Calculations on GdCl$_2$F (C2/c, monoclinic) with DFT (r2SCAN) yield a DOS effective mass m$_d$* of the conduction band of 39 mₑ, an effective conduction band density of states (300 K) of 6.2e+21 cm⁻³, an energy separation to the next conduction band of the same spin of 0.00 eV, a hole eff. mass of 2.5 mₑ, a m*$_{DOS}$,h of 6.6 mₑ and a hole effective density of states (Nv) at room temperature of 4.3e+20 cm⁻³.

Calculations on AgCO$_3$ (C2/c, monoclinic) with DFT (r2SCAN) yield a m$_e$* along b of 4.7 mₑ, an electron effective mass along a direction 8° from the reciprocal axis c* of 11 mₑ and a m$_e$* (8° from [100]) of 19 mₑ.